First-principles data

## bare a-Al₂O₃, O atom (in C2H5O; bonded to C, and to Al of the surface; accepting an H bond from O) of reacted EtOH (split into C2H5O (on Al) and H (on O)), surface coverage 0.90 nm⁻²
PBEsol ΔSCF on r2SCAN+rVV10 geometries results
remark: one small patch, and a learned potential made the glass; other products may be lower
O 1s core-level binding energy (CLBE, from the surface's pre-adsorption vacuum level, aligned to one measured peak): 537.18 eV
O 1s core-level shift with respect to the substrate line: 0.29 eV

## hydroxylated m-HfO₂(1̄11) with terminal and bridging OH coverages of 2.3 and 2.3 nm⁻², surface O atom (bonded to Hf, and to V of the adsorbate; 0.1 Å above the adsorbate-free surface's top heavy atom) beside the adsorbed product of the step O-H* + VOCl3 → O-VOCl2* + HCl, surface coverage 0.76 nm⁻²
PBEsol ΔSCF on r2SCAN+rVV10 geometries results
remark: its lab check passed, but had no case like this; the product may have lower forms
O 1s core-level binding energy (CLBE, from the surface's pre-adsorption vacuum level, aligned to one measured peak): 535.92 eV
O 1s core-level shift with respect to the substrate line: 0.57 eV

## amorphous Al₂O₃ sandwiched between W(110) electrodes with 6.2 additional O atoms/nm², O atom (bonded to 2 Al at 1.84 to 1.88 Å and 2 W at 2.14 to 2.23 Å; 2.8 Å from the defect's centre; 1.7 Å into the amorphous Al2O3 from the electrode's outer plane) at H on O's site (1.5 Å into the amorphous Al2O3 from the electrode's outer plane) in a stack
r2SCAN ΔSCF results
remark: atoms' shifts narrowly missed their lab check; one small model of the interface; the stack has a lower, rebuilt form; includes a wider rearrangement of the stack; atoms move off their sites; the oxide's binding energies are probably too high
O 1s core-electron binding energy (CEBE) from the Fermi level, with one-line calibration to experiment: 531.47 eV

## α-cristobalite SiO2(101) with 4.9 Si-H per nm², O atom (in C5H9O2; bonded to C, and to Si of the surface; accepting an H bond from O) of reacted acetylacetone (enol) (turned into C5H9O2 (with H from the slab, on Si)), coverage 0.61 per nm²
r2SCAN ΔSCF on r2SCAN+rVV10 geometries results
remark: its lab check passed, but had no case like this; other products may be lower
O 1s core-level binding energy (CLBE, from the surface's pre-adsorption vacuum level, aligned to one measured peak): 537.55 eV
O 1s core-level shift with respect to the substrate line: -0.18 eV
initial-state contribution to the O 1s core-level shift relative to the substrate peak: 0.10 eV
O 1s final-state shift vs. the substrate line: -0.28 eV

## bare InP(110), O atom (bonded to P of the surface) of reacted N2O (split into N2 (with no bond to the surface) and O (on P)), coverage 0.68 per nm²
PBEsol ΔSCF on r2SCAN+rVV10 geometries results
remark: its lab check passed, but had no case like this; other products may be lower
O 1s core-level binding energy (CLBE, from the surface's pre-adsorption vacuum level, aligned to one measured peak): 534.22 eV

## hexagonal La₂O₃ with a bare (0001) surface, O atom (bonded to C, and to La of the surface; one of 3 alike) of intact adsorbed Mo(CO)6, surface coverage 0.83 nm⁻²
PBEsol ΔSCF on r2SCAN+rVV10 geometries results
remark: its lab check passed, but had no case like this; a bond of the surface opens; a little less sure, as it converged slowly
O 1s core-level binding energy (CLBE, from the surface's pre-adsorption vacuum level, aligned to one measured peak): 537.55 eV

## amorphous InGaZnO₄ with 6.9 OH groups/nm², surface O atom (bonded to Zn and Ga, and to Si of the adsorbate; 0.4 Å below the adsorbate-free surface's top heavy atom) beside reacted SiH2(NEt2)2 (turned into C8H23N2Si (with H from the slab, on Ga and O)), surface coverage 0.43 nm⁻²
HSE06 ΔSCF on r2SCAN+rVV10 geometries results
remark: its lab check passed, but had no case like this; one small patch, and a learned potential made the glass; the surface is metastable, as it has a lower form; other products may be lower
O 1s core-level binding energy (CLBE, from the surface's pre-adsorption vacuum level, aligned to one measured peak): 535.79 eV
O 1s core-level shift with respect to the substrate line: 1.25 eV

## pristine rutile TiO₂(110), O atom (in CHO2; bonded to C, and to Ti of the surface; one of 2 alike) of reacted HCOOH (split into CHO2 (on Ti) and H (on O)), surface coverage 0.87 nm⁻²
r2SCAN ΔSCF on r2SCAN+rVV10 geometries results
remark: other products may be lower
O 1s core-level binding energy (CLBE, from the surface's pre-adsorption vacuum level, aligned to one measured peak): 538.09 eV
O 1s core-level shift with respect to the substrate line: 2.03 eV
initial-state contribution to the O 1s core-level shift relative to the substrate peak: 0.66 eV
O 1s final-state shift vs. the substrate line: 1.37 eV

## monoclinic HfO2(010) between TiN(001) electrodes with 7.5 more O per nm², O atom (bonded to 3 Hf at 2.03 to 2.08 Å; 0.2 Å from the defect's centre; 4.2 Å into the monoclinic HfO2(010) from the electrode's outer plane) at an O vacancy (4.1 Å into the monoclinic HfO2(010) from the electrode's outer plane) in a stack
r2SCAN ΔSCF results
remark: atoms' shifts narrowly missed their lab check; one small model of the interface; includes a wider rearrangement of the stack; atoms move off their sites; the defect has rebonded away from its first site; a lower structure may be missing; the oxide's binding energies are probably too high
O 1s core-electron binding energy (CEBE) from the Fermi level, with one-line calibration to experiment: 530.65 eV

## (0001)-oriented wurtzite-phase ZnO, surface-hydroxylated to 5.6 bridging OH groups/nm², surface O atom (bonded to 2 Zn, and to Sn of the adsorbate; 0.2 Å above the adsorbate-free surface's top heavy atom) beside the adsorbed product of the step O-SnMe3* + H2O → O-SnMe2(OH)* + CH4 (earlier: SnMe4 binds at O-H and loses Me as CH4), surface coverage 0.92 nm⁻²
HSE06 ΔSCF on r2SCAN+rVV10 geometries results
remark: its lab check passed, but had no case like this; the slab has an unscreened polarization field; the slab's own field lowers the top's lines by roughly 0.2 eV against the substrate's; the product may have lower forms
O 1s core-level binding energy (CLBE, from the surface's pre-adsorption vacuum level, aligned to one measured peak): 533.09 eV
O 1s core-level shift with respect to the substrate line: -0.02 eV

## amorphous SiO₂ sandwiched between Ru(0001) electrodes with 1.1 additional O atoms/nm², added O atom (bonded to 4 Ru at 1.91 to 1.93 Å; 3.5 Å into the electrode from the electrode's outer plane) at interstitial O (3.5 Å into the electrode from the electrode's outer plane) in a stack
PBEsol ΔSCF on r2SCAN geometries results
remark: atoms' shifts narrowly missed their lab check; one small model of the interface
O 1s core-electron binding energy (CEBE) from the Fermi level, with one-line calibration to experiment: 532.02 eV

## pristine Cu(111), O atom (bonded to C; O-C 1.14 Å) of intact adsorbed Ni(CO)4, surface coverage 1.14 nm⁻²
RPBE ΔSCF on r2SCAN+rVV10 geometries results
remark: its lab check passed, but had no case like this; a charge-transfer final state, so the main line may lie higher
E_B(O 1s) (E_F = 0, calibrated to one experimental line): 533.40 eV

## hydroxylated m-ZrO₂(1̄11) slab with 4.5 bridge-bonded OH per nm² of surface, surface O atom (bonded to 3 Zr, and to Hf of the adsorbate; 1.3 Å below the adsorbate-free surface's top heavy atom) beside the adsorbed product of the step O-H* + O-HfCl3* → (O)2HfCl2* + HCl (earlier: HfCl4 binds at O-H and loses Cl as HCl), surface coverage 0.75 nm⁻²
HSE06 ΔSCF on r2SCAN+rVV10 geometries results
remark: its lab check passed, but had no case like this; the product may have lower forms
O 1s core-level binding energy (CLBE, from the surface's pre-adsorption vacuum level, aligned to one measured peak): 534.20 eV
O 1s core-level shift with respect to the substrate line: -0.43 eV

## Si(100)-(2×1), with one OH and one H on each dimer, and every OH on the same side of the row, O atom (in a molecule with no bond to the surface; bonded to C; accepting 2 H bonds from O) of intact adsorbed acetone, coverage 0.85 per nm²
HSE06 ΔSCF on r2SCAN+rVV10 geometries results
remark: the surface is metastable, as it has a lower form; at best metastable, as a reacted form is lower; less sure, as electrons probably drifted into a level that the hole pulls down; a charge-transfer final state, so the main line may lie higher
O 1s core-level binding energy (CLBE, from the surface's pre-adsorption vacuum level, aligned to one measured peak): 537.33 eV

## O-covered Pt(111) (0.25 ML, fcc sites, 2×2), surface O atom (bonded to 3 Pt, and to Si of the adsorbate; 0.2 Å above the adsorbate-free surface's top heavy atom) beside reacted SiMe3Cl (split into C3H9Si (on O) and Cl (on Pt)), surface coverage 0.94 nm⁻²
PBEsol ΔSCF on r2SCAN+rVV10 geometries results
remark: its lab check passed, but had no case like this; other products may be lower
E_B(O 1s) (E_F = 0, calibrated to one experimental line): 530.61 eV